| formula | space group | case | method | result |
|---|---|---|---|---|
| LiSrSb | P-6m2 | fixed SrLiBi cell | PBEsol | lowest zone-center optical phonon frequency (negative if imaginary) 75.25 cm⁻¹ |
| La₄Te₂Se₂HF₃ | Cm | - | PBEsol | formation energy -2.51 eV per atom |
| Ga₂NSb | Pmc2₁ | at p = 2 GPa | PBEsol | volume 18.1 Å^3/atom |
| Ga₂B₂As₃Sb | Cm | - | PET-OMAD-S (machine-learned potential) | transverse wave speed cT in a polycrystalline solid 3.021 km/s; Debye characteristic temperature from elastic data 375.2 K |
| Y2O2Te | P-3m1 | - | PBEsol | C13 66.13 GPa; C33 198.3 GPa; C44 71.80 GPa; Voigt-Reuss-Hill Poisson ratio ν_VRH 0.258; isotropic aggregate VP 5.566 km/s; transverse wave speed cT in a polycrystalline solid 3.180 km/s |
| TlBr₂I | P6₃/mmc | - | r²SCAN | directionally averaged hole effective mass (harmonic mean) 1.807 m0 |
| Zn₂Pd | Fm-3m | fixed PdAl₂ cell | PBEsol | lowest zone-center optical phonon frequency (negative if imaginary) 151.0 cm⁻¹ |
| Hf2WAg | P4/mmm | - | r2SCAN+rVV10 | DOS within ~0.2 eV of EF 0.744 states/eV per atom; average band velocity magnitude at EF 4.329 10⁵ m/s |